First-principles data

compound, case, theory, remark, result
amorphous InGaZnO₄ with a low mass density of 4.75 g cm⁻³, "O atom (bonded to 1 In and 2 Ga at 1.81 to 2.18 Å), quenched structure 8, no defects", LAK on r2SCAN geometries, such values missed their lab check; a learned potential made the glass, C_Q (e²qQ/h) of ¹⁷O 5.38 MHz
amorphous InGaZnO_x (In/Ga/Zn molar ratio 2/3/1), "O atom (bonded to 1 In, 2 Ga and 1 Zn; 3.09 Å from the defect) at interstitial H (charge +1; as a hydroxyl; nearest metals Ga at 2.6 Å, Zn at 2.6 Å, Ga at 2.6 Å, Ga at 2.9 Å and Ga at 3.3 Å)", HSE06 on r2SCAN geometries, such values missed their lab check; a learned potential made the glass, C_Q (e²qQ/h) of ¹⁷O -2.69 MHz
amorphous InGaZnO_x (In/Ga/Zn molar ratio 2/1/1), "O atom (bonded to 2 In and 1 Ga at 1.96 to 2.11 Å), quenched structure 4, no defects", LAK on r2SCAN geometries, "such values missed their lab check; a learned potential made the glass; the sign means little, as η is near 1", C_Q (e²qQ/h) of ¹⁷O -3.46 MHz
amorphous InGaZnO_x (In/Ga/Zn molar ratio 10/1/1), "O atom (bonded to 4 In; 2.98 Å from the defect) at an O vacancy (charge 0; the missing O was bonded to 3 In; nearest metals In at 1.7 Å, In at 2.1 Å, In at 2.1 Å, In at 3.1 Å and In at 3.6 Å)", r2SCAN, such values missed their lab check; a learned potential made the glass, C_Q (e²qQ/h) of ¹⁷O -1.46 MHz; ηQ 0.82